Calculated properties

At the r²SCAN+rVV10//rev-vdW-DF2 level, the reaction Ta(NH3)Cp(CO)* → Ta(NH3)(Cp)* + CO* on N-terminated ε-TaN(10-11) (remark: this method puts whole depositions too far uphill) shows an energy change of the surface reaction, each species adsorbed on its own of 0.74 eV.
According to B3LYP-D4/C-PCM, Si-O bond breaking by HF in the water-solvated Si(CH3)F2-OSiH3 cluster model of a low-permittivity organosilicate (microsolvated by 3 extra waters, 1 mol/L etchant, associative route) (remark: this method missed its lab check) has a G(top) − G(bottom) at 25 °C for the two points that set the ωB97M-V barrier of 62.6 kJ mol⁻¹.
At the DD-PBE0 on HSE06 geometries level, the F-vacancy pair (FO–VGe) in alpha-quartz GeO2 [P3121] (charge 0, spin 1/2, about C1 symmetry, nucleus: Ge with 4 O at 1.74 to 1.77 Å, 1.77 Å from the atom with the most spin) (remark: the isotropic part lacks core polarization) shows an isotropic ⁷³Ge hyperfine constant of 26.5 MHz and an anisotropic ⁷³Ge hyperfine coupling constant b (A∥ = a + 2b) of -0.65 MHz.
At the LAK ΔSCF on r²SCAN geometries level, an O atom (bonded to 4 Hf at 2.09 to 2.29 Å; 2.4 Å from the defect's centre; 3.8 Å into the monoclinic HfO2(001) from the electrode's outer plane) at an O vacancy (4.5 Å into the monoclinic HfO2(001) from the electrode's outer plane) in a stack of metal-insulator-metal stack of monoclinic (001) HfO2 with (111) TiN electrodes (remark: atoms' shifts narrowly missed their lab check; one small model of the interface; the oxide's binding energies are probably too high) shows a Fermi-level-referenced O 1s binding energy (calibrated with one measured line) of 532.02 eV.
At the transition-state theory on PBEsol level, a single W adatom on the Cu_0.75Co_0.25 top layer of Cu(100) (remark: not checked against measurements; a lower route may have been missed; a lower site may have been missed; the adatom is metastable, as it's lower once it enters or rearranges the surface; probably depends on the cell's size; functionals disagree on its spin; the added element's arrangement is assumed; the prefactor is assumed, and may be tenfold off) shows a k_ex per path, adatom ↔ surface atom (T = 25 °C) of 17000 s⁻¹, a k_ex per path, adatom ↔ surface atom (T = 100 °C) of 1.1e+06 s⁻¹, a k_ex per path, adatom ↔ surface atom (T = 250 °C) of 1.5e+08 s⁻¹ and a k_ex per path, adatom ↔ surface atom (T = 400 °C) of 2.3e+09 s⁻¹.
According to vdW-DF2, HfCp(NMe2)3 adsorbed on bare W(110) (coverage 0.88 per nm², intact) (remark: partly dissociated, with a bond stretched by over 18%) has a length of the shortest adsorbate-to-surface Hf-W bond of 3.13 angstrom.
According to HSE06 on r²SCAN geometries, an O atom (of a hydroxyl; neighbours Ga at 1.87 Å (which has 4 O), Ga at 2.19 Å (5 O); H at 0.972 Å; 0.97 Å from the defect) at interstitial H (charge +1; as a hydroxyl; nearest metals Ga at 2.3 Å, Ga at 2.8 Å, Ga at 2.9 Å, Zn at 2.9 Å and Ga at 3.1 Å) in amorphous oxide of Ga and Zn in the atomic ratio 5:1 (remark: such values missed their lab check; a learned potential made the glass) has a ¹⁷O quadrupole coupling C_Q (eQV_zz/h) of -6.66 MHz and an EFG tensor asymmetry of 0.80.
According to r²SCAN+rVV10, the band of the skeletal bend at CH bonded to two C and Hf (mixed with the bend of CH bonded to two C and Hf; the higher in wavenumber of 2 such; 3 modes per cell) at the reacting site after the step O-Hf(C5H5)2Cl* + H2O → O-Hf(C5H5)2(OH)* + HCl (earlier: HfCp2Cl2 binds at O-H and loses Cl as HCl) on α-cristobalite SiO2(101) surface with 4.9 single silanol groups per nm² (supercell cross-section 1.6 nm²) (remark: the product may have lower forms) has a weight of the assigned motion in the band of 52 %.
At the r²SCAN-D4/SMD//B3LYP-D4 level, the aqueous-phase reaction of HF2⁻ with SiH(SiH3)2-SiH3 (Si cluster model) that breaks the Si-Si bond (1 extra explicit H2O, 1 M etchant, associative mechanism) (remark: this method missed its lab check; in ωB97M-V/SMD it lies below a neighboring minimum, so is no barrier from that side; with so few waters the separated reactants lie too high, so the etchant seems too reactive) shows a TS3 free energy referenced to the free reactants (H transfer, 25 °C) of 99.8 kJ mol⁻¹.
At the ωB97M-V/C-PCM//B3LYP-D4 level, the aqueous cleavage of the Ge-O bond of Ge(OH)3-OSiH3 (a cluster model of SiGe's oxide) by oxalic acid (microsolvated by 3 extra waters, 1 mol/L etchant, associative route) (remark: this method missed its lab check) shows a ΔG(separated reactants → reactant complex) at 25 °C of 37.2 kJ mol⁻¹, a free energy of the Ge–O bond-forming transition state TS1 relative to the isolated reactants at 25 °C of 53.1 kJ mol⁻¹, a ΔG of the first intermediate (adduct) vs. separated reactants at 25 °C of 45.0 kJ mol⁻¹, a free energy of the hydrogen-transfer transition state TS2 with respect to the isolated reactants at 25 °C of 39.9 kJ mol⁻¹, a ΔG(IM2) relative to isolated reactants (adduct, T = 25 °C) of 11.7 kJ mol⁻¹ and a ΔG(separated reactants → TS3, 25 °C) for Ge–O formation coupled with 3 H transfers of 61.0 kJ mol⁻¹.
At the r²SCAN level, an In atom (with a share of the trapped electrons; neighbours O at 2.12, 2.17, 2.25 and 2.30 Å; nearest metal In at 2.85 Å; 4.11 Å from the defect) at interstitial H (charge -1; as a hydroxyl; nearest metals Zn at 2.5 Å, In at 2.5 Å, Zn at 2.6 Å, In at 2.7 Å and Zn at 2.7 Å) in amorphous oxide of In and Zn in the atomic ratio 1:3 (remark: a learned potential made the glass; it may ionize in a larger cell; metals trap two of the electrons, and in HSE06 such forms are almost never as stable as charge +1) shows a change in atomic-sphere s occupancy Δn_s (same atom, with the defect minus without) of 0.11.
At the r²SCAN+rVV10 level, a lone H ad-atom on Ag(110) shows a nearest Ag neighbor distance in the transition-state geometry of the most favorable hop of 1.84 angstrom, an adatom height at the transition state of the easiest hop, relative to the clean surface's outermost atom of 0.38 angstrom, a Bader charge at the transition state for the most favourable hop of -0.23 e and a magnitude of the adatom's Hirshfeld spin moment at the transition state of the lowest-barrier hop of 0.00 Bohr magnetons.